Calculated properties

With r2SCAN meta-GGA, we obtain for CuPt3Hf2 (P4mm, #99) a number of electrons in occupied 5d states per Hf atom of 3.0, an occupied Hf 5d band center relative to the Fermi level of -3.09 eV, a number of electrons in occupied 5d states per Pt atom of 9.0, an occupied Pt 5d band center relative to the Fermi level of -3.42 eV, a number of electrons in occupied 3d states per Cu atom of 9.7 and an occupied Cu 3d band center relative to the Fermi level of -2.85 eV.
Calculations on PtLaCaSi3 (Fmmm, #69) with r2SCAN meta-GGA yield a number of electrons in occupied 3p states per Si atom of 3.1 and an occupied Si 3p band center relative to the Fermi level of -3.14 eV.
With r2SCAN meta-GGA, we obtain for Gd3Sb5O12 (I-43m, #217) a number of electrons in occupied 5p states per Sb atom of 1.6, an occupied Sb 5p band center relative to the valence band maximum of -3.28 eV, a number of electrons in occupied 2p states per O atom of 5.0 and an occupied O 2p band center relative to the valence band maximum of -2.78 eV.
With r2SCAN meta-GGA, we obtain for Bi2IrSc4 (I4/mcm, #140) a number of electrons in occupied 6p states per Bi atom of 4.0 and an occupied Bi 6p band center relative to the Fermi level of -2.22 eV.
With r2SCAN meta-GGA, we obtain for Al4Au3Sr2Si (P-4m2, #115) a number of electrons in occupied 5d states per Au atom of 9.6, an occupied Au 5d band center relative to the Fermi level of -5.45 eV, a number of electrons in occupied 3p states per Al atom of 2.5, an occupied Al 3p band center relative to the Fermi level of -3.12 eV, a number of electrons in occupied 3p states per Si atom of 3.1 and an occupied Si 3p band center relative to the Fermi level of -3.40 eV.
With r2SCAN+U+rVV10, we obtain for TiOBr (Pmmn, #59) a number of electrons in occupied 3d states per Ti atom of 2.2, an occupied Ti 3d band center relative to the valence band maximum of -2.89 eV, a number of electrons in occupied 2p states per O atom of 5.0, an occupied O 2p band center relative to the valence band maximum of -4.93 eV, a number of electrons in occupied 4p states per Br atom of 5.4 and an occupied Br 4p band center relative to the valence band maximum of -3.05 eV.
Calculations on Mn2LaCa2O7 (I4/mmm, #139) with r2SCAN+U yield a number of electrons in occupied 5d states per La atom of 1.1, an occupied La 5d band center relative to the Fermi level of -4.56 eV, a number of electrons in occupied 4f states per La atom of 0.2, an occupied La 4f band center relative to the Fermi level of -3.53 eV, a number of electrons in occupied 3d states per Mn atom of 4.9 and an occupied Mn 3d band center relative to the Fermi level of -4.93 eV.
With r2SCAN meta-GGA, we obtain for Sc2Zn2Ga3 (Cmcm) a number of electrons in occupied 3d states per Sc atom of 1.9, an occupied Sc 3d band center relative to the Fermi level of -1.73 eV, a number of electrons in occupied 3d states per Zn atom of 9.9, an occupied Zn 3d band center relative to the Fermi level of -7.86 eV, a number of electrons in occupied 4s states per Ga atom of 1.2 and an occupied Ga 4s band center relative to the Fermi level of -7.08 eV.